Calculated properties

| Crystal | Symmetry | Case | Method | Remark | Result |
|---|---|---|---|---|---|
| HfSiC2 | P63mc, no. 186 | (11-20) surface plane, 6.6 Å film | DFT (PBE) | - | mean NN distance 1.916 Å; film thickness measured between the outermost atomic centers 5.202 Å; shortest interatomic contact 1.789 Å |
| TaNbC | P3m1 | (11-20) surface, 7.8 Å film | DFT (PBE) | - | mean NN distance 2.126 Å; film thickness measured between the outermost atomic centers 6.124 Å; shortest interatomic contact 2.092 Å |
| iron diantimonide | - | thin (010)-oriented layer, about 13 Å thick, with P for the outermost Sb | DFT (PBE) | - | mean NN distance 2.409 Å; out-of-plane distance between the outermost atoms 10.28 Å; nearest-neighbor distance between a substituted site and the rest of the film 2.122 Å |
| WIrO4 | Cmmm, no. 65 | (100) surface plane, 13.1 Å film | DFT (PBEsol) | - | mean NN distance 1.945 Å; film thickness measured between the outermost atomic centers 12.76 Å; shortest interatomic contact 1.827 Å |
| SiGe3O8 | C2, no. 5 | - | DFT (PBE) | doubtful | mean NN distance 1.709 Å; mean Ge–neighbor distance (4 nearest neighbors) 1.763 Å |
| ε-dititanium nitride | - | (100) surface plane, 7.4 Å film | DFT (PBEsol) | - | mean NN distance 2.026 Å; film thickness measured between the outermost atomic centers 6.285 Å; shortest interatomic contact 1.964 Å |
| KO4Cl | - | thin (001)-oriented layer, about 7 Å thick, with S for the outermost O | DFT (PBE) | - | mean NN distance 1.793 Å; out-of-plane distance between the outermost atoms 7.720 Å; nearest-neighbor distance between a substituted site and the rest of the film 1.954 Å |
| Hf2Ag | I4/mmm, no. 139 | (001) surface plane, 5.9 Å film | DFT (PBEsol) | - | mean NN distance 2.920 Å; film thickness measured between the outermost atomic centers 3.721 Å; shortest interatomic contact 2.920 Å |
| tetragonal iron telluride | P4/nmm, no. 129 | 2D slab, 2 layers | PBE+D3(BJ) | - | mean NN distance 2.553 Å; out-of-plane distance between the outermost atoms 10.09 Å; average interlayer distance d 6.379 Å |
| HfZrSe2Te2 | P2/m, no. 10 | 2D slab, 1 layer | PBE+D3(BJ) | - | mean NN distance 2.744 Å; out-of-plane distance between the outermost atoms 3.729 Å; lattice parameter a 3.817 Å; b-axis lattice constant 6.609 Å |
| GeSSe | P3m1, no. 156 | 2D slab, 3 layers | PBE+D3(BJ) | - | mean NN distance 2.478 Å; out-of-plane distance between the outermost atoms 14.63 Å; average interlayer distance d 5.858 Å |
| PbMgSeTe | R3m, no. 160 | (11-20) surface plane, 4.3 Å film | DFT (PBE) | - | mean NN distance 2.698 Å; film thickness measured between the outermost atomic centers 2.576 Å; shortest interatomic contact 2.576 Å |